First-principles data

r²SCAN predicts that a neutral Mg vacancy (10-fold site) in BaMg8Al4 in I4/mmm (52-atom cell) has an average nearest-neighbor outward relaxation at the defect site of -0.021 Å and a maximum atomic displacement in the host lattice of 0.047 Å.
r²SCAN predicts that a neutral Sn-on-V antisite in VSnS4 in Imma (36-atom cell) has an average nearest-neighbor outward relaxation at the defect site of 0.144 Å and a maximum atomic displacement in the host lattice of 0.377 Å.
r²SCAN predicts that a neutral Sc-on-Ga antisite in Sc3GaN4 in Cmmm (32-atom cell) has an average nearest-neighbor outward relaxation at the defect site of 0.024 Å and a maximum atomic displacement in the host lattice of 0.046 Å.
r²SCAN predicts that neutral V(Cl) in InNa3Cl6 in R-3 (30-atom cell) has an average nearest-neighbor outward relaxation at the defect site of 0.096 Å and a maximum atomic displacement in the host lattice of 0.246 Å.
r²SCAN gives a neutral Rh-on-Si antisite (3-fold site) in LaRhSi2 in P21/m (32-atom cell) an average nearest-neighbor outward relaxation at the defect site of 0.101 Å and a maximum atomic displacement in the host lattice of 0.238 Å.
r2SCAN+rVV10 predicts that neutral V(Ca) in HgCa2I4 in R-3m (28-atom cell) has an average nearest-neighbor outward relaxation at the defect site of -0.080 Å and a maximum atomic displacement in the host lattice of 2.229 Å.
r²SCAN gives neutral Sc(Pd) (next to 3 Al, 6 Pd and 5 Sc) in AlPd3Sc2 in P-3m1 (48-atom cell) an average nearest-neighbor outward relaxation at the defect site of 0.024 Å and a maximum atomic displacement in the host lattice of 0.225 Å.
r²SCAN gives neutral Si(Ni) in NiTiSi4 in C2/m (36-atom cell) an average nearest-neighbor outward relaxation at the defect site of 0.105 Å and a maximum atomic displacement in the host lattice of 0.181 Å.
r²SCAN gives neutral v(V) in VSr3N3 in Cmcm (28-atom cell) an average nearest-neighbor outward relaxation at the defect site of 0.466 Å and a maximum atomic displacement in the host lattice of 0.491 Å.
r²SCAN predicts that neutral V(Ac) in LaAcCs2S4 in P2/m (32-atom cell) has an average nearest-neighbor outward relaxation at the defect site of 0.164 Å and a maximum atomic displacement in the host lattice of 0.179 Å.
r²SCAN gives neutral V(Rh) in RhIrMo2 in Pmm2 (32-atom cell) an average nearest-neighbor outward relaxation at the defect site of -0.018 Å and a maximum atomic displacement in the host lattice of 0.047 Å.
r²SCAN gives a neutral Ca vacancy (20-fold site) in Ca3Pt6PdB2 in C2/m (36-atom cell) an average nearest-neighbor outward relaxation at the defect site of -0.042 Å and a maximum atomic displacement in the host lattice of 0.454 Å.
r²SCAN gives neutral V(Ni) in Al5NiHf in P4/mmm (28-atom cell) an average nearest-neighbor outward relaxation at the defect site of -0.051 Å and a maximum atomic displacement in the host lattice of 0.055 Å.
r²SCAN gives neutral V(Sc) (12-fold site) in In2AgSc3 in P4/mmm (24-atom cell) an average nearest-neighbor outward relaxation at the defect site of -0.067 Å and a maximum atomic displacement in the host lattice of 0.101 Å.
r²SCAN predicts that a neutral Te vacancy (site 2 of 2) in MgGa2Se2Te2 in P1 (35-atom cell) has an average nearest-neighbor outward relaxation at the defect site of -0.208 Å and a maximum atomic displacement in the host lattice of 0.777 Å.
HSE06 gives neutral V(Fr) in FrSbO3 in P-1 (30-atom cell) an average nearest-neighbor outward relaxation at the defect site of 0.030 Å and a maximum atomic displacement in the host lattice of 0.160 Å.